DFT results

Pb2SnZnSe4 [P4/mmm]; PET-MAD-S 1.6 (machine-learned potential); formation enthalpy: -0.5 eV atom⁻¹
intermetallic NbRu$_{3}$ [I4/mmm]; RPA@r2SCAN; formation enthalpy: -0.1 eV atom⁻¹
LaAlTa$_{2}$O$_{8}$ (lanthanum aluminum tantalum oxide) [P2]; WC (remark: doubtful: it includes the strain energy of another functional's geometry); formation enthalpy: -3.0 eV atom⁻¹
NaPo$_{2}$Y [R$\bar{3}$m]; TM; formation enthalpy: -1.1 eV atom⁻¹
HfMo$_{2}$Se$_{8}$ (hafnium molybdenum selenide) [P$\bar{3}$m1]; HSE06+D3(BJ) (remark: doubtful: it includes the strain energy of another functional's geometry); formation enthalpy: -0.2 eV atom⁻¹
Y2Cu3RhB4C2 [C222]; PBEsol; formation enthalpy: -0.4 eV atom⁻¹
intermetallic ScRe$_{5}$ [C2/m]; PBEsol; formation enthalpy: 0.1 eV atom⁻¹
Pt$_{2}$Se$_{5}$TeV [Cm]; MACE-MPA-0 (machine-learned potential); formation enthalpy: -0.4 eV atom⁻¹
C10H10At2N2Pd [C2/m]; r2SCAN+rVV10; formation enthalpy: -0.1 eV atom⁻¹
intermetallic Sr$_{2}$NiPd [P6$_{3}$/mmc]; r2SCAN+rVV10; formation enthalpy: -0.3 eV atom⁻¹
intermetallic Co$_{3}$CuAl$_{4}$ [P2/m]; LDA (remark: doubtful: it includes the strain energy of another functional's geometry); formation enthalpy: -0.5 eV atom⁻¹
Cu2CdZrTe4 [Aem2]; HSE06; formation enthalpy: -0.4 eV atom⁻¹
InCuGa$_{2}$O$_{4}$ (indium copper gallium oxide) [P$\bar{6}$m2]; LAK (remark: doubtful: it includes the strain energy of another functional's geometry); formation enthalpy: -1.7 eV atom⁻¹
LaCuSe$_{3}$ (lanthanum copper selenide) [R$\bar{3}$c]; AM05; formation enthalpy: -1.0 eV atom⁻¹
Ag2PdF3Br [Amm2]; LDA (remark: doubtful: it includes the strain energy of another functional's geometry); formation enthalpy: -0.9 eV atom⁻¹
TaTiN (tantalum titanium nitride) [P4/nmm]; PBEsol; formation enthalpy: -0.9 eV atom⁻¹